Compound; Space group; Case; Method; Remark; Result
two parallel GaSe layers in AbbA AbbA registry; -; anion sites in capitals, lowest plane first, at a biaxial strain of +4%; rev-vdW-DF2; "not checked against measurements; sensitive to the choice of valence shells"; "energy relative to AbbA BccB stacking 82.82 meV per unit cell; interlayer spacing between the facing atomic planes 3.874 Å"
Ga-Zn-O in the amorphous phase (Ga:Zn at. ratio 5:1); -; "O atom (bonded to 3 Ga and 1 Zn; 3.50 Å from the defect) at interstitial H (charge +1; as a hydroxyl; nearest metals Ga at 2.4 Å, Ga at 2.4 Å, Ga at 2.6 Å, Zn at 2.7 Å and Zn at 3.1 Å)"; r2SCAN; "such values missed their lab check; a learned potential made the glass"; "quadrupole coupling C_Q of ¹⁷O 3.97 MHz; field-gradient asymmetry η 0.45"
one iridium atom adsorbed on a 1T-phase HfS₂ monolayer; -; -; r2SCAN+rVV10; this method missed its lab check on metal adatoms; adsorption energy from the free atom (negative if bound) -4.860 eV
initially clean α-Al₂O₃(11̄02) surface with 6.6 O atoms per nm² each replaced by 2 Br; -; 1.22 nm² slab cell; r2SCAN+rVV10; a rebuilt layer, which a real surface needn't reach; "highest occupied level of the slab's upper half (relative to vacuum) -7.13 eV; lowest unoccupied level of the slab's upper half (relative to vacuum) -2.97 eV"
α-Ge; -; nitrogen–carbon defect pair (N_Ge–C_Ge), at the measured lattice, charge -2, spin 1/2, about C1 symmetry, nucleus: Ge with 4 Ge at 2.45 to 2.54 Å, 5.61 Å from the atom with the most spin; PBEsol on HSE06 geometries; "probably depends on the cell's size; rough, as it's sensitive to the k-mesh; the isotropic part lacks core polarization"; "isotropic ⁷³Ge hyperfine coupling a -18.7 MHz; axial ⁷³Ge hyperfine coupling b (A∥ = a + 2b) -2.74 MHz"
bixbyite In2O3; Ia-3; Sn on In's site next to interstitial O, charge +1, C1 symmetry, local vibrational mode: the only one found about its light atoms, mainly a stretch of O-O; r2SCAN; its lab check passed, but had no case like this; "isotope shift of the harmonic wavenumber (¹⁸O in place of ¹⁶O at the defect's O) -26.5 cm-1; isotope shift of the harmonic wavenumber (¹⁸O in place of ¹⁶O at an O 1.48 Å from the defect's O) -25.0 cm-1"
single Pd adatom on uncoated InAs(110); -; -; rev-vdW-DF2; "the same calculation in r2SCAN+rVV10 missed its lab check on barriers; the adatom is metastable, as it's lower once it enters or rearranges the surface; it may sink or react before it hops; it lies within the top layers, so is no ordinary adatom"; "hopping diffusion barrier in the easiest direction 0.184 eV; hopping diffusion barrier in the second easiest direction 0.995 eV"
orthorhombic TiSi₂; Cmcm, No. 63; chlorine interstitial defect (Clᵢ), lowest-energy site, Cl coordinated by 4 Si and 3 Ti, host Si atoms pushed off their lattice sites, referenced to Cl₂ gas; RPBE on rescaled r2SCAN geometries; not checked against measurements; "solution energy (without zero-point energy) 5.93 eV; solution energy (with zero-point energy from r2SCAN) 5.98 eV"
gas-phase reaction of RhH(PF₃)₃ with HI giving the oxidative-addition product RhH₂I(PF₃)₃; -; -; ωB97X-D3(BJ); -; "Hirshfeld charge on the Rh in the first reactant -0.06 e; I-H distance (reacting bond in the second reactant) 1.61 Å; I-H Mayer bond order (reacting bond in the second reactant) 0.99; Hirshfeld charge on the I in the second reactant -0.06 e"
Ta2AlC; P63/mmc; B trapped at a vacancy of Ta; RPBE on rescaled r2SCAN geometries; "not checked against measurements; the lowest interstitial has a host atom off its site, which may take a high barrier to reach; in the undisturbed crystal it would dissolve less, bind to vacancies more strongly and perhaps move faster; a site further from the vacancy may bind it more"; "log10 of the vacancies per host atom needed to trap half of the B (100 °C) -0.8; log10 of the vacancies per host atom needed to trap half of the B (400 °C) -1.0; log10 of the vacancies per host atom needed to trap half of the B (800 °C) -1.2"
chlorine substituting for nickel at the coincidence interface between Si-terminated NiSi₂(111) and Ta-terminated WC-type TaN(0001); -; one impurity atom per 0.88 nm², near-coincidence match of 7:12 surface cells, in-plane rotation 10.9°, misfit accommodated by straining TaN -1% and -1%; r2SCAN; "this method missed its lab check; an idealized interface, with no sites tried inside the TaN; the host has moments that may be an artifact; the conductor would break within itself first"; "Rice-Wang change in the work of separation per solute atom (negative if embrittling) (solute on the NiSi2 fracture surface) -2.95 eV; change in the work of separation per area (solute on the NiSi2 fracture surface) -0.54 J/m²"
short-circuited metal/insulator/metal stack of monoclinic P21/c HfO₂(001) with O-terminated IrO₂(100) contacts on both sides; -; 8 cation planes thick, clamped to the polar phase's lattice, twofold axis a along the polar phase's long axis, rutile IrO2 strained to fit the film, abrupt single-domain model; RPBE on r2SCAN+rVV10 geometries; "not checked against measurements; the electrode is strained by up to 5.1%; an electrode reconstructed; the reference film became distorted at an interface"; "energy relative to the same capacitor with a polar film -38 meV per formula unit; part of the energy relative to the polar capacitor that comes from the two interfaces and the field 0.38 J/m²"